compound  system  functional  remark  Ti 2p BE shift vs. the same atom without the defect [eV]  initial-state component of the Ti 2p CLS vs. the same atom in the defect-free cell [eV]  Ti 2p ΔBE, final-state part (with defect minus without, same atom) [eV]
TiN(001)/a-HfO2/TiN(001) MIM structure with 5.2 added oxygen atoms per nm²  Ti atom (bonded to 5 O at 1.77 to 2.49 Å and 1 N at 2.23 Å; bonded to the added O; 2.0 Å into the amorphous HfO2 from the electrode's outer plane) at interstitial O (1.5 Å into the amorphous HfO2 from the electrode's outer plane) in a stack  PBEsol ΔSCF on r²SCAN geometries  atoms' shifts narrowly missed their lab check; one small model of the interface; the stack has a lower, rebuilt form; includes a wider rearrangement of the stack; atoms move off their sites; a final state screened by an electron from the metal, up to 1 eV under the poorly screened one  0.66  0.36  0.30